DFT results

Ga$_{3}$In$_{3}$NAs$_{5}$ (space group Pmm2, #25) by GGA-PBEsol -> density of states within about 0.4 eV of the Fermi level 0.073 states/eV per atom
CaPd2SiAs (space group Fmm2) by SCAN -> density of states within about 0.4 eV of the Fermi level 0.443 states/eV per atom
Hf$_{8}$Rh$_{2}$AgAu intermetallic (space group I4/mmm, #139), biaxially strained by -3% in the (110) plane by HISS -> density of states within about 0.4 eV of the Fermi level 0.404 states/eV per atom, energy relative to the unstrained cell 24.04 meV/atom, mean in-plane stress, positive in tension -7.566 GPa
Bi4S3 (space group R-3m) by r²SCAN -> density of states within about 0.4 eV of the Fermi level 0.139 states/eV per atom
WPt$_{2}$Cu intermetallic (space group Cmmm, #65) by HISS -> density of states within about 0.4 eV of the Fermi level 0.308 states/eV per atom
MoWIrCu intermetallic (space group F222, #22) by DFT-LDA -> density of states within about 0.4 eV of the Fermi level 0.941 states/eV per atom
W3S8O (space group Cmmm), at 2 GPa by GFN1-xTB (tight binding) -> density of states within about 0.4 eV of the Fermi level 0.458 states/eV per atom
InYAl$_{4}$ intermetallic (space group P$\bar{3}$m1, #164) by HSE12s -> density of states within about 0.4 eV of the Fermi level 0.442 states/eV per atom
calcium niobium oxide Ca$_{5}$NbO$_{6}$ (space group C2/m, #12), +2.4% [100] uniaxial strain by WC -> density of states within about 0.4 eV of the Fermi level 0.479 states/eV per atom
Nb6MoW2Pt3 (space group Immm) by GGA-PBEsol (remark: doubtful: the cells may differ in a second way, such as a distortion that only some of them made, so their differences needn't come from the stated change) -> density of states within about 0.4 eV of the Fermi level 1.004 states/eV per atom, highest zone-centre vibration of the computed cell 231.2 cm⁻¹
TaAu$_{4}$ intermetallic (space group I4/m, #87) by LAK -> density of states within about 0.4 eV of the Fermi level 0.633 states/eV per atom
Nb3WO6 (space group R3) by GGA-PBEsol -> density of states within about 0.4 eV of the Fermi level 0.614 states/eV per atom
Pt$_{2}$NbTaS$_{6}$Se$_{2}$ (space group Cm, #8), -4.5% equibiaxial strain in (001), other strain components zero by GFN1-xTB (tight binding) -> density of states within about 0.4 eV of the Fermi level 0.495 states/eV per atom, energy relative to the unstrained cell 31.08 meV/atom, mean in-plane stress, positive in tension -8.022 GPa
lead silicide Pb$_{3}$Si$_{5}$ (space group Pmm2, #25) by HSE -> density of states within about 0.4 eV of the Fermi level 0.176 states/eV per atom
Sr$_{4}$Au intermetallic (space group P2/m, #10) by HSE -> density of states within about 0.4 eV of the Fermi level 0.850 states/eV per atom
Ca$_{3}$AgIn$_{2}$ intermetallic (space group P4/mmm, #123) by HISS -> density of states within about 0.4 eV of the Fermi level 0.427 states/eV per atom